Calculated properties

alpha-quartz silicon dioxide (space group P3_221), (F_O–As_Si) defect complex, charge -1, spin 1/2, about C1 symmetry, nucleus: Si with 4 O at 1.60 to 1.63 Å, 3.0 Å from the atom with the most spin / DD-PBE0 on HSE06 geometries (remark: this charge is never the stable one) / Voronoi atomic spin population ρ 0.002 electrons
a-InGaZnO4 at a low density of 5.53 g/cm³, O atom (bonded to 2 In and 2 Zn; 3.28 Å from the defect) at interstitial H (charge -1; as H on metal; nearest metals In at 1.9 Å, In at 2.3 Å, Ga at 3.2 Å, In at 3.2 Å and In at 3.3 Å) / r²SCAN (remark: not checked against measurements; a learned potential made the glass; usually not the lowest form at this charge; without the cell's charged background, about 0.2 eV higher per unit of positive charge; with the core hole its sign may differ) / initial-state O 1s core-level binding energy shift relative to the O average in the defect-free film -0.29 eV / initial-state oxygen 1s core-electron binding energy minus that of the same atom without the defect -0.15 eV